argutite (GeO2), W_i by r²SCAN (remark: the spin is unsure; a lower state may be missing; the guest may have taken a host atom's site; this charge state isn't settled) → μ_W in the PAW sphere at defect charge state q = +5 0.82 μB
c-BN, W_i by r²SCAN (remark: the spin is unsure; a lower state may be missing) → μ_W in the PAW sphere at defect charge state q = +1 0.54 μB
B-Ta2O5 (space group C2/c), W on Ta's site by r²SCAN (remark: the spin is unsure) → μ_W in the PAW sphere at defect charge state q = -1 1.28 μB, μ_W in the PAW sphere at defect charge state q = -2 1.89 μB, μ_W in the PAW sphere at defect charge state q = -3 1.29 μB
cubic C (space group Fd-3m, no. 227), W_C by r²SCAN (remark: the spin is unsure) → μ_W in the PAW sphere at defect charge state q = -1 0.81 μB
baddeleyite-type HfO2, W_i by r²SCAN (remark: the spin is unsure; a lower state may be missing) → μ_W in the PAW sphere at defect charge state q = +5 0.66 μB, μ_W in the PAW sphere at defect charge state q = +3 0.66 μB, μ_W in the PAW sphere at defect charge state q = +1 0.76 μB
LiNbO3-type TaLiO3, W_i by r²SCAN (remark: the spin is unsure; a lower state may be missing; the guest may have taken a host atom's site) → μ_W in the PAW sphere at defect charge state q = +4 1.56 μB, μ_W in the PAW sphere at defect charge state q = +3 2.21 μB, μ_W in the PAW sphere at defect charge state q = +2 1.56 μB
α-Ga2O3, W_Ga by r²SCAN (remark: the spin is unsure) → μ_W in the PAW sphere at defect charge state q = 0 2.53 μB
corundum (Al2O3), W_Al by r²SCAN (remark: the spin is unsure; this charge state isn't settled) → μ_W in the PAW sphere at defect charge state q = +2 0.84 μB, μ_W in the PAW sphere at defect charge state q = +1 1.69 μB, μ_W in the PAW sphere at defect charge state q = 0 2.52 μB, μ_W in the PAW sphere at defect charge state q = -1 1.73 μB, μ_W in the PAW sphere at defect charge state q = -2 0.85 μB, μ_W in the PAW sphere at defect charge state q = -4 0.87 μB
α-GeTe (space group R3m), W on Ge's site by r2SCAN+rVV10 (remark: the spin is unsure; this charge state isn't settled) → μ_W in the PAW sphere at defect charge state q = +1 2.35 μB